First-principles data

methylated amorphous SiO2 (a model of SiOCH), with 2.8 Si-CH3 and 1.4 OH per nm², carrying the product of O-H* + Mo(cht)(CO)3 → O-Mo(CO)3(cht·H)*, reaction Mo(CO)3(cht·H)* + H2 → MoH(CO)3(cht·H)* + H* (with that H on an atom that held the fragment), 1.45 nm² cell / rev-vdW-DF2//r2SCAN+rVV10 (remark: not checked against measurements; a higher saddle may lie on the way; one patch of a glass that a learned potential made; the precursor's own reaction is doubtful; the slab may have a lower form) / reaction barrier from the adsorbed state 1.01 eV / apparent barrier (transition state vs. separated reactants) 0.93 eV
TiN(111) capped by 1 ML O in the next-layer N positions, with one in three O bearing H, reaction C5H13O3Si* + H2 → C5H14O3Si + H* at a full inhibitor layer of trimethoxy(propyl)silane (bound by Si(nPr)(OMe)3 + H* → SiC5H13O2* + CH4O; 1.8 per nm²), 1.62 nm² cell / rev-vdW-DF2//r2SCAN+rVV10 (remark: r2SCAN+rVV10 missed its lab check on layers' densities and losses) / reaction barrier from the adsorbed state 2.49 eV / apparent barrier (transition state vs. separated reactants) 2.38 eV / ΔE_r for forming the adsorbed products from the non-interacting reactants 1.23 eV / E(separated products) − E(separated reactants) 2.38 eV / desorption energy E_des of the gas-phase product 1.15 eV
amorphous HfO2 with 6.7×10¹⁴ OH/cm², reaction SiH3Cl → SiH3* + Cl*, 1.19 nm² cell / r2SCAN+rVV10 (remark: this method missed its lab check on barriers; a lower path may exist; an adduct forms first, over the path's highest saddle; one patch of a glass that a learned potential made) / reaction barrier from the adsorbed state 0.08 eV / transition-state energy (relative to the separated reactants, after an earlier step) -0.60 eV / transition-state energy of an earlier step on adsorption (relative to the separated reactants) -0.34 eV
β-Si3N4(0001) with 6.0 OH and 6.0 NH per nm², carrying the product of O-H* + Mo(NMe2)4 → O-Mo(NMe2)3* + HNMe2, reaction Mo(NMe2)3* + H2 → MoH(NMe2)2* + HNMe2, 1.50 nm² cell / r2SCAN+rVV10 (remark: not checked against measurements; a bond of the adsorbed molecule is much longer than in the gas; the precursor's own reaction is doubtful; the slab has a lower form) / reaction barrier from the adsorbed state 1.09 eV
a-MoO3 with 4.1 OH/nm² (Mo native oxide model), reaction O-[C4H12NSi]* + Ru(EtCp)2 → O-Ru(EtCp)* + [C4H12NSi]EtCp (Ru(EtCp)2 = bis(ethylcyclopentadienyl)ruthenium) at a full inhibitor layer of bis(dimethylamino)dimethylsilane (bound by SiMe2(NMe2)2 + H* → SiC4H12N* + C2H7N; 2.0 per nm²), less one molecule per cell,, 1.46 nm² cell / rev-vdW-DF2//r2SCAN+rVV10 (remark: not checked against measurements; from a constrained structure, not a true saddle; its electronic state is in doubt; one patch of a glass that a learned potential made; the adsorbed precursor is ionized, so this holds only at about one per cell) / reaction barrier from the adsorbed state 3.36 eV
H-terminated Si(100)-(2×1), one H per surface dimer atom, reaction NiCp2 → NiC10H10* (in which the surface's Si-Si bond parts; NiCp2 = bis(cyclopentadienyl)nickel), 1.18 nm² cell / HSE06-D3(BJ)//r2SCAN+rVV10 (remark: r2SCAN+rVV10 missed its lab check on barriers; a spin crossing wasn't calculated; its electronic state is in doubt) / reaction barrier from the adsorbed state 2.03 eV / apparent barrier (transition state vs. separated reactants) 1.43 eV
bare Ru(10-10), reaction MoOCl4 → MoCl4* + O*, 0.92 nm² cell / r2SCAN+rVV10 (remark: this method missed its lab check on barriers; a bond of the adsorbed molecule is much longer than in the gas; a higher saddle may lie on the way; r2SCAN+rVV10's magnetism here may be an artefact) / reaction barrier from the adsorbed state 0.50 eV
AlN(0001) with its topmost Al atoms 75% NH2-capped and 25% NH3-capped, following MoOF4 chemisorption via N-H* + MoOF4 → N-MoOF3* + HF, reaction MoOF3* + H2 → MoHF3(OH)*, 1.00 nm² cell / r2SCAN+rVV10 (remark: not checked against measurements; the adsorbed and transition states count from slightly different forms of the surface; the polar slab has an unscreened field; the precursor's own reaction is doubtful; the reference surface relaxed to a lower form) / reaction barrier from the adsorbed state 1.80 eV